Y₃Sb₅O₁₂ in No. 99 was studied in DFT-r2SCAN, where its net spin moment equals 0.00 μ_B/atom.

ScNbFeAl3 in R-3m was studied in DFT-r2SCAN, where its net spin moment equals 0.35 μ_B/atom.

SrRuSi in P4/nmm was studied in DFT-r2SCAN, where its net spin moment equals 0.00 μ_B/atom.

Al₃BC₃ in No. 194 was studied in HSE06+D3, where its net spin moment equals 0.00 μ_B/atom.

Within DFT-r2SCAN, Zn₈RbCsSb₂Te₆O₃₂ in No. 2 is found to have a net spin moment of 0.00 μ_B/atom.

Hf₆HgZn₂C₄Bi in No. 11 was studied in DFT-r2SCAN, where its net spin moment equals 0.00 μ_B/atom.

Within r2SCAN+rVV10, RhAuS₂ in No. 194 is found to have a net spin moment of 0.00 μ_B/atom.

Within r2SCAN+rVV10, Al₂GaIr₄KGe in No. 129 is found to have a net spin moment of 0.00 μ_B/atom.